Calculated properties

[SevenNet-0 (machine-learned potential)] YIrAl6 (space group P4/mmm): C44 = 23.39 GPa, polycrystalline Poisson's ratio ν (Hill average) = 0.391, longitudinal acoustic velocity (polycrystalline average) = 5.045 km/s, speed of sound (shear waves, polycrystal) = 2.136 km/s, ΘD (elastic) = 269.7 K
[PET-MAD-S 1.6 (machine-learned potential)] wurtsalt ZnZrN2: C44 = 53.78 GPa, polycrystalline Poisson's ratio ν (Hill average) = 0.301, longitudinal acoustic velocity (polycrystalline average) = 7.101 km/s, speed of sound (shear waves, polycrystal) = 3.790 km/s, ΘD (elastic) = 547.0 K
[r²SCAN] MnPt3Ni4 (space group P4/mmm, No. 123) (remark: not the ground state; doubtful): C44 = 126.7 GPa, orbital magnetic moment of the most magnetic element = 0.010 μB, polycrystalline Poisson's ratio ν (Hill average) = 0.317, longitudinal acoustic velocity (polycrystalline average) = 4.808 km/s, speed of sound (shear waves, polycrystal) = 2.491 km/s, ΘD (elastic) = 353.7 K
[SevenNet-l3i5 (machine-learned potential)] Ni7Ge3Si (space group P-6m2): C44 = 30.49 GPa, polycrystalline Poisson's ratio ν (Hill average) = 0.402, longitudinal acoustic velocity (polycrystalline average) = 5.337 km/s, speed of sound (shear waves, polycrystal) = 2.156 km/s, ΘD (elastic) = 316.2 K
[MACE-MPA-0 (machine-learned potential)] LaRuN2 (space group P3_121, No. 152): C44 = 36.17 GPa, polycrystalline Poisson's ratio ν (Hill average) = 0.348, longitudinal acoustic velocity (polycrystalline average) = 4.338 km/s, speed of sound (shear waves, polycrystal) = 2.092 km/s, ΘD (elastic) = 280.6 K
[GGA-PBEsol] K6AsBi (space group P-6m2): C44 = 4.54 GPa, polycrystalline Poisson's ratio ν (Hill average) = 0.296, longitudinal acoustic velocity (polycrystalline average) = 2.794 km/s, speed of sound (shear waves, polycrystal) = 1.505 km/s, ΘD (elastic) = 145.8 K
[PET-MAD-S 1.6 (machine-learned potential)] V6Pb2O (space group P-3m1): C44 = 67.30 GPa, polycrystalline Poisson's ratio ν (Hill average) = 0.356, longitudinal acoustic velocity (polycrystalline average) = 4.506 km/s, speed of sound (shear waves, polycrystal) = 2.129 km/s, ΘD (elastic) = 291.8 K
[PET-OMat-S (machine-learned potential)] In2GeTe (space group I-42d, No. 122): C44 = 25.02 GPa, polycrystalline Poisson's ratio ν (Hill average) = 0.271, longitudinal acoustic velocity (polycrystalline average) = 3.369 km/s, speed of sound (shear waves, polycrystal) = 1.887 km/s, ΘD (elastic) = 192.7 K
[HSE] La2MnPd3P4 (space group P-4m2) (remark: not the ground state; doubtful): C44 = 50.06 GPa, polycrystalline Poisson's ratio ν (Hill average) = 0.321, longitudinal acoustic velocity (polycrystalline average) = 4.988 km/s, speed of sound (shear waves, polycrystal) = 2.559 km/s, ΘD (elastic) = 324.8 K
[GGA-PBEsol] Ir2ZnGa (space group Fm-3m, No. 225): C44 = 124.2 GPa, polycrystalline Poisson's ratio ν (Hill average) = 0.311, longitudinal acoustic velocity (polycrystalline average) = 4.978 km/s, speed of sound (shear waves, polycrystal) = 2.607 km/s, ΘD (elastic) = 364.2 K
[PET-OMat-S (machine-learned potential)] CaNiN (space group P42/mmc): C44 = 43.67 GPa, polycrystalline Poisson's ratio ν (Hill average) = 0.278, longitudinal acoustic velocity (polycrystalline average) = 6.669 km/s, speed of sound (shear waves, polycrystal) = 3.699 km/s, ΘD (elastic) = 498.8 K
[SevenNet-l3i5 (machine-learned potential)] Au7Ni2 (space group P-31m, No. 162): C44 = 1.18 GPa, polycrystalline Poisson's ratio ν (Hill average) = 0.461, longitudinal acoustic velocity (polycrystalline average) = 2.760 km/s, speed of sound (shear waves, polycrystal) = 0.741 km/s, ΘD (elastic) = 97.96 K
[PET-OMat-S (machine-learned potential)] Fe2CoAlC (space group P4/mmm, No. 123): C44 = 108.6 GPa, polycrystalline Poisson's ratio ν (Hill average) = 0.243, longitudinal acoustic velocity (polycrystalline average) = 7.543 km/s, speed of sound (shear waves, polycrystal) = 4.394 km/s, ΘD (elastic) = 665.6 K
[SevenNet-0 (machine-learned potential)] La2In2Ge2O (space group I4/mmm, No. 139): C44 = 20.93 GPa, polycrystalline Poisson's ratio ν (Hill average) = 0.297, longitudinal acoustic velocity (polycrystalline average) = 3.614 km/s, speed of sound (shear waves, polycrystal) = 1.940 km/s, ΘD (elastic) = 222.4 K
[GGA-PBEsol] YFeC2 (space group P4/nmm): C44 = 68.10 GPa, polycrystalline Poisson's ratio ν (Hill average) = 0.297, longitudinal acoustic velocity (polycrystalline average) = 7.126 km/s, speed of sound (shear waves, polycrystal) = 3.830 km/s, ΘD (elastic) = 570.2 K
[r²SCAN] Mn5Pb2Al (space group I4/mmm, No. 139) (remark: doubtful): C44 = 41.24 GPa, polycrystalline Poisson's ratio ν (Hill average) = 0.337, longitudinal acoustic velocity (polycrystalline average) = 3.345 km/s, speed of sound (shear waves, polycrystal) = 1.658 km/s, ΘD (elastic) = 211.0 K
[GGA-PBEsol] AgHf2N3 (space group P-3m1, No. 164), at the lattice parameters of NaHf2N3: C44 = -56.11 GPa
[r²SCAN] CoAu2Ga2 (space group P3m1) (remark: doubtful): C44 = 21.27 GPa, polycrystalline Poisson's ratio ν (Hill average) = 0.389, longitudinal acoustic velocity (polycrystalline average) = 3.435 km/s, speed of sound (shear waves, polycrystal) = 1.463 km/s, ΘD (elastic) = 191.8 K
[PET-OMAD-S (machine-learned potential)] MgCu8 (space group I4/mmm, No. 139): C44 = 78.20 GPa, polycrystalline Poisson's ratio ν (Hill average) = 0.329, longitudinal acoustic velocity (polycrystalline average) = 4.896 km/s, speed of sound (shear waves, polycrystal) = 2.469 km/s, ΘD (elastic) = 360.4 K
[PET-MAD-S 1.6 (machine-learned potential)] NaInBiH (space group P63mc): C44 = 10.95 GPa, polycrystalline Poisson's ratio ν (Hill average) = 0.265, longitudinal acoustic velocity (polycrystalline average) = 2.794 km/s, speed of sound (shear waves, polycrystal) = 1.580 km/s, ΘD (elastic) = 177.0 K
[PET-OMat-S (machine-learned potential)] Y4Ag2InGa (space group R-3m, No. 166): C44 = 25.20 GPa, polycrystalline Poisson's ratio ν (Hill average) = 0.305, longitudinal acoustic velocity (polycrystalline average) = 3.956 km/s, speed of sound (shear waves, polycrystal) = 2.094 km/s, ΘD (elastic) = 239.3 K
[SevenNet-0 (machine-learned potential)] Zn2PbSe4 (space group I-42m, No. 121): C44 = 12.82 GPa, polycrystalline Poisson's ratio ν (Hill average) = 0.363, longitudinal acoustic velocity (polycrystalline average) = 2.882 km/s, speed of sound (shear waves, polycrystal) = 1.336 km/s, ΘD (elastic) = 149.2 K
[GGA-PBEsol] Pd4Co4Si3Ge (space group I4mm), on the lattice of Pd4Pt4Si3Ge: C44 = -24.13 GPa, maximum local spin moment = 0.188 μB
[MACE-MPA-0 (machine-learned potential)] Al3ScO6 (space group R-3): C44 = 106.1 GPa, polycrystalline Poisson's ratio ν (Hill average) = 0.322, longitudinal acoustic velocity (polycrystalline average) = 8.818 km/s, speed of sound (shear waves, polycrystal) = 4.515 km/s, ΘD (elastic) = 701.0 K
[PET-OMat-S (machine-learned potential)] Zr2Te (space group P6_3/mmc, No. 194): C44 = 72.99 GPa, polycrystalline Poisson's ratio ν (Hill average) = 0.235, longitudinal acoustic velocity (polycrystalline average) = 4.779 km/s, speed of sound (shear waves, polycrystal) = 2.814 km/s, ΘD (elastic) = 319.8 K
[SevenNet-l3i5 (machine-learned potential)] La3Cu2 (space group I4/mmm, No. 139) (remark: doubtful: it relaxed to a cell whose proportions differ from the given one's by over 8%): C44 = 10.70 GPa, polycrystalline Poisson's ratio ν (Hill average) = 0.370, longitudinal acoustic velocity (polycrystalline average) = 2.977 km/s, speed of sound (shear waves, polycrystal) = 1.351 km/s, ΘD (elastic) = 150.7 K
[MACE-MPA-0 (machine-learned potential)] Nb2CoAl3 (space group R-3m, No. 166): C44 = 92.92 GPa, polycrystalline Poisson's ratio ν (Hill average) = 0.252, longitudinal acoustic velocity (polycrystalline average) = 6.851 km/s, speed of sound (shear waves, polycrystal) = 3.943 km/s, ΘD (elastic) = 527.4 K
[PET-OMat-S (machine-learned potential)] TiNb3Co7Ni (space group R3m, No. 160): C44 = 100.6 GPa, polycrystalline Poisson's ratio ν (Hill average) = 0.265, longitudinal acoustic velocity (polycrystalline average) = 6.204 km/s, speed of sound (shear waves, polycrystal) = 3.508 km/s, ΘD (elastic) = 499.3 K
[SevenNet-0 (machine-learned potential)] Fe2MnPdNi4 (space group P4/mmm, No. 123): C44 = 64.58 GPa, polycrystalline Poisson's ratio ν (Hill average) = 0.356, longitudinal acoustic velocity (polycrystalline average) = 4.800 km/s, speed of sound (shear waves, polycrystal) = 2.268 km/s, ΘD (elastic) = 331.9 K
[PET-OMat-S (machine-learned potential)] Sc3Ag2In (space group P4/mmm, No. 123): C44 = 49.22 GPa, polycrystalline Poisson's ratio ν (Hill average) = 0.320, longitudinal acoustic velocity (polycrystalline average) = 4.318 km/s, speed of sound (shear waves, polycrystal) = 2.223 km/s, ΘD (elastic) = 268.0 K
[MACE-MPA-0 (machine-learned potential)] Cr3Se4 (space group R-3): C44 = 23.32 GPa, polycrystalline Poisson's ratio ν (Hill average) = 0.183, longitudinal acoustic velocity (polycrystalline average) = 2.848 km/s, speed of sound (shear waves, polycrystal) = 1.774 km/s, ΘD (elastic) = 212.6 K
[WC] HgInSbSe (space group R3m, No. 160): C44 = 14.97 GPa, polycrystalline Poisson's ratio ν (Hill average) = 0.340, longitudinal acoustic velocity (polycrystalline average) = 3.263 km/s, speed of sound (shear waves, polycrystal) = 1.608 km/s, ΘD (elastic) = 168.8 K